According to DFT-HSE06, Ce2O2BrCl in No. 99 has a calculated least direct gap of 3.29 eV.

At the GW (G₀W₀@r2SCAN) level, HgAg2SiSe4 in No. 121 shows a calculated least direct gap of 1.06 eV, a calculated band gap with spin-orbit coupling of 0.99 eV and a calculated least direct gap with spin-orbit coupling of 1.01 eV.

At the GW (G₀W₀@r2SCAN) level, Al2Cu2TeSe3 in No. 5 shows a calculated least direct gap of 2.25 eV, a calculated band gap with spin-orbit coupling of 2.21 eV and a calculated least direct gap with spin-orbit coupling of 2.21 eV.

According to DFT-HSE06, CeCsSe2 in No. 194 has a calculated least direct gap of 2.99 eV.

At the G₀W₀@HSE06 level, high-temperature Ru2Ge3 (on the r2SCAN structure) shows a calculated least direct gap of 0.72 eV. Experiment gives it a band gap of 0.34 eV (tetragonal high-temperature phase, high-temperature phase, gap derived from resistivity, resistivity vs temperature).

At the DFT-HSE06 level, FeS in Cmme shows a calculated least direct gap of 2.24 eV. In experiments on FeS (P-62c), the band gap is 0.1 eV (p-type).

According to G₀W₀@r2SCAN, zircon-type neodymium orthovanadate (on the r2SCAN structure) (remark: 4f levels left out) has a calculated least direct gap of 4.95 eV. As measured, it has a band gap of 3.72 eV (zircon, single crystal, optical absorption).

According to B3LYP, monoclinic CuO in C2/c has a calculated least direct gap of 2.78 eV.